{"formula": "carbon-depositing step CH2C* → CH2* + C* on the (0001) face of ruthenium", "xc": "RPBE//rev-vdW-DF2", "remark": "not checked against measurements", "ΔrE for separately adsorbed species [eV]": 0.34}